elemental silicon-I, interstitial Cr atom (Cr_i), charge +1, spin 5/2, about Td symmetry, nucleus: Si with 4 Si at 2.35 to 2.36 Å, 4.53 Å from the atom with the most spin, mean of 12 alike; r2SCAN on HSE06 geometries (remark: the isotropic part lacks core polarization); Fermi-contact hyperfine coupling a for silicon-29: -2.73 MHz; ²⁹Si anisotropic hyperfine parameter b (with A∥ = a + 2b): -0.18 MHz